DFT results

crystal	case	method	remark	result
NCCN adsorbed on the Ir(211) surface	-	rev-vdW-DF2	-	q$_{ads}$ (Bader) -0.89 e; ΔΦ upon adsorption (1 adsorbate per 1.09 nm²) 0.74 eV; highest-frequency harmonic mode of the adsorbate 2191 cm⁻¹
O$_{2}$ adsorbed on the Rh(111) surface precovered with 4.0 × 10^14 Cl atoms/cm²	1.01 nm² surface supercell	rev-vdW-DF2	-	q$_{ads}$ (Bader) -0.64 e; Δφ on adsorption 0.28 eV; highest-frequency harmonic mode of the adsorbate 795 cm⁻¹
cyclo-CH$_{2}$CH$_{2}$CH$_{2}$CHCHCH adsorbed on Mo(111)	-	rev-vdW-DF2	-	q$_{ads}$ (Bader) -0.80 e; ΔΦ upon adsorption (1 adsorbate per 1.2 nm²) -0.54 eV; highest-frequency harmonic mode of the adsorbate 2967 cm⁻¹
Mo(N(CH3)2)4(NH) adsorbed on Mo/N-terminated β-Mo2N(001)	-	rev-vdW-DF2	-	q$_{ads}$ (Bader) -1.20 e; ΔΦ upon adsorption (1 adsorbate per 1.62 nm²) -0.74 eV; highest-frequency harmonic mode of the adsorbate 3303 cm⁻¹
Ru(EtCp)2 adsorbed on hydroxylated α-Al2O3(0001), with 15.3 bridging OH per nm²	associative (non-dissociative) adsorption at 0.73 nm⁻²	r2SCAN+rVV10	-	adsorbate net charge from Bader analysis 0.00 e; shift in the local vacuum level above the surface upon adsorption 0.02 eV
adsorbed HCl on Si(111):F with every surface Si site bearing one F	associative (non-dissociative) adsorption at 0.87 nm⁻²	r2SCAN+rVV10	an idealized termination	adsorbate net charge from Bader analysis 0.01 e; shift in the local vacuum level above the surface upon adsorption 0.16 eV
Ni(CH2CHCH2)Cp adsorbed on Al/Ni-terminated NiAl(110) precovered with 0.6 Ni(Cp) per nm²	1.64 nm² surface supercell	rev-vdW-DF2	-	q$_{ads}$ (Bader) 0.00 e; Δφ on adsorption -0.35 eV; highest-frequency harmonic mode of the adsorbate 3152 cm⁻¹
NH2NH adsorbed on Ru(0001) precovered with 1.3 dmbd per nm²	1.59 nm² cell, dmbd: 2,3-dimethylbutadiene	rev-vdW-DF2	-	q$_{ads}$ (Bader) -0.30 e; Δφ on adsorption -0.37 eV; highest-frequency harmonic mode of the adsorbate 3353 cm⁻¹
CH$_{2}$C(O)CHC(CH)O adsorbed on the Co(0001) surface	-	rev-vdW-DF2	-	q$_{ads}$ (Bader) -1.70 e; ΔΦ upon adsorption (1 adsorbate per 0.85 nm²) -0.51 eV; highest-frequency harmonic mode of the adsorbate 3037 cm⁻¹
adsorbed AlH(Me-amd) on nickel (111)	Me-amd: N,N'-dimethylacetamidinate	rev-vdW-DF2	some starts fell apart, so it may be short-lived	q$_{ads}$ (Bader) 0.39 e; ΔΦ upon adsorption (1 adsorbate per 0.85 nm²) -1.16 eV; highest-frequency harmonic mode of the adsorbate 3042 cm⁻¹
HNCO adsorbed on hydroxylated α-cristobalite SiO$_{2}$(101) with 4.9 single Si–OH groups per nm²	associative (non-dissociative) adsorption at 0.61 nm⁻²	r2SCAN+rVV10	at best metastable, as a reacted form is lower in r2SCAN+rVV10	adsorbate net charge from Bader analysis -0.01 e; shift in the local vacuum level above the surface upon adsorption 0.05 eV
WF$_{6}$ adsorbed on TiN(111) with a full monolayer of NH at the next N lattice sites	associative (non-dissociative) adsorption at 1.08 nm⁻²	r2SCAN+rVV10	an idealized termination	adsorbate net charge from Bader analysis -0.67 e; ΔΦ 2.53 eV; size of the Hirshfeld-partitioned spin moment on the adsorbed species 0.69 Bohr magnetons
ZrCl$_{4}$ on chlorine-terminated monoclinic HfO$_{2}$($\bar{1}$11) with terminal and bridging Cl densities of 2.3 and 6.9 per nm²	associative (non-dissociative) adsorption at 0.76 nm⁻²	r2SCAN+rVV10	-	adsorbate net charge from Bader analysis -0.03 e; shift in the local vacuum level above the surface upon adsorption 0.69 eV
P2 adsorbed on Al/Ir-terminated IrAl(110)	-	rev-vdW-DF2	an adsorbate's atoms are at most weakly bonded to each other	q$_{ads}$ (Bader) -0.56 e; ΔΦ upon adsorption (1 adsorbate per 1.02 nm²) 0.04 eV; highest-frequency harmonic mode of the adsorbate 340 cm⁻¹
CHCHCHCHCH–NiSi(010) adsorption system (nickel/silicon surface termination, Miller indices in the b < a < c setting)	-	rev-vdW-DF2	the surface itself rearranges	q$_{ads}$ (Bader) -2.16 e; ΔΦ upon adsorption (1 adsorbate per 1.16 nm²) -0.59 eV; highest-frequency harmonic mode of the adsorbate 3059 cm⁻¹
CH$_{3}$C(CH$_{2}$)CH$_{2}$ adsorbate on RuAl(100), Al-terminated	-	rev-vdW-DF2	-	q$_{ads}$ (Bader) -0.87 e; ΔΦ upon adsorption (1 adsorbate per 1.07 nm²) -0.17 eV; highest-frequency harmonic mode of the adsorbate 3070 cm⁻¹